According to DFT (PBEsol), Ti3TaSn2 (P-3m1) has a bulk modulus of 138 GPa.
At the r2SCAN meta-GGA level, HfTa₃Sb₄ (R3, no. 146) shows a bulk modulus of 145 GPa.
According to PET-OMAD-S (machine-learned potential), Ca₂Y₄HfTiP₈ (C2/m, no. 12) has a bulk modulus of 86 GPa.
According to DFT (PBEsol), Co₃Cu₄ (Imm2, no. 44) has a bulk modulus of 193 GPa.
At the DFT (PBEsol) level, TaRu₂Ge (I4/mmm, no. 139) shows a bulk modulus of 264 GPa.
At the r²SCAN+rVV10 level, PtTeSe₄ (P1̄, no. 2) shows a bulk modulus of 35 GPa.
At the PET-MAD-S 1.6 (machine-learned potential) level, MgTi2C (R-3m) shows a bulk modulus of 99 GPa.
According to PET-MAD-S 1.6 (machine-learned potential), Ca₄Pd₃AuAl₄Ge₄ (R3m, no. 160) has a bulk modulus of 68 GPa.
According to PET-OMat-S (machine-learned potential), Pt₅Sn₂ (P4/mmm, no. 123) has a bulk modulus of 170 GPa.
At the DFT (PBEsol) level, Ti₁₀Mn₈FeRu (I4/mmm, no. 139) shows a bulk modulus of 161 GPa.
According to Stillinger-Weber (force field), HgZnTe2 (I-42d) has a bulk modulus of 47 GPa.
At the DFT (PBEsol) level, FeRh3Al2 (P4/mmm) shows a bulk modulus of 215 GPa.
At the DFT (PBEsol) level, Mg4Y5Zn (P4/mmm) shows a bulk modulus of 47 GPa.
According to MACE-MPA-0 (machine-learned potential), BaSrLaO₃ (C2/c, no. 15) has a bulk modulus of 64 GPa.
At the EAM (force field) level, TiNiAl₂ (P3m1, no. 156) shows a bulk modulus of 80 GPa.
According to EAM (force field), Ni₈Cu₂Au (C2/m, no. 12) has a bulk modulus of 154 GPa.
At the PET-MAD-S 1.6+D3(BJ) (machine-learned potential) level, RbAlS₂ (C2/c, no. 15) shows a bulk modulus of 20 GPa.
At the SevenNet-0 (machine-learned potential) level, Nb₂VMo (Fm3̄m, no. 225) shows a bulk modulus of 203 GPa.
According to r2SCAN meta-GGA, YAuSi (Cmc2₁, no. 36) has a bulk modulus of 102 GPa.
At the PET-OMat-S (machine-learned potential) level, Hf₂Zr₃TiFeSe₂ (Cm, no. 8) shows a bulk modulus of 116 GPa.
According to PET-OMat-S (machine-learned potential), Ta4Co3Ru5Al4 (P-43m) has a bulk modulus of 215 GPa.
At the DFT (PBEsol) level, Na₂LaYS₄ (P2/m, no. 10) shows a bulk modulus of 45 GPa.
According to MACE-MPA-0 (machine-learned potential), La₃In₂ (Immm, no. 71) has a bulk modulus of 38 GPa.
At the PET-OMat-S (machine-learned potential) level, HfAuIn (I4/mmm) shows a bulk modulus of 77 GPa.